formula; symmetry; case; functional; lattice thermal conductivity within one 100 nm grain (a) [W/(m K)]; lattice thermal conductivity within one 100 nm grain (b) [W/(m K)]; lattice thermal conductivity within one 100 nm grain (c) [W/(m K)]
Al2Te5; No. 87; temperature: 600 K; r²SCAN+rVV10; 0.93; 0.93; 1.4
dolomite calcium magnesium dicarbonate; No. 148; temperature: 600 K; r2SCAN meta-GGA; 3.3; 3.3; 2.6
Sr2CoRuO6; No. 12; temperature: 600 K; r²SCAN+U; 1.9; 2.1; 2.3
Ca4Bi2Te; No. 122; temperature: 300 K; r²SCAN+rVV10; 1.0; 1.0; 1.1
Ba2MgGe2O7; P-421m; at 300 K; r2SCAN meta-GGA; 1.9; 1.9; 1.6
stannic pyrophosphate; No. 2; temperature: 300 K; r2SCAN meta-GGA; 3.2; 3.0; 2.6
RuO2F; Pnna; at 300 K; r2SCAN meta-GGA; 9.8; 4.5; 4.5
Ba2ZrTe2S2; No. 139; temperature: 600 K; r²SCAN+rVV10; 1.6; 1.6; 0.54
BaSm2PtO5; No. 127; temperature: 300 K; r2SCAN meta-GGA; 2.4; 2.4; 3.0
Ba2PtSe; R-3m; at 300 K; r²SCAN+rVV10; 2.3; 2.3; 2.1
rhombohedral erbium oxide fluoride; -; temperature: 600 K; r2SCAN meta-GGA; 3.1; 3.1; 2.1
clinopyroxene CaZnGe2O6; C2/c; at 300 K; r2SCAN meta-GGA; 2.8; 2.4; 4.2
Ba3WO6; P-1; at 300 K; r2SCAN meta-GGA; 1.2; 0.78; 1.1
Ba2ZnP2; No. 72; temperature: 300 K; r²SCAN+rVV10; 1.5; 1.1; 1.9
Gd2OSeF2; No. 176; temperature: 300 K; r2SCAN meta-GGA; 1.3; 1.3; 4.7
Cs3Sr2USe6; No. 12; temperature: 600 K; r²SCAN+rVV10; 0.64; 0.61; 0.54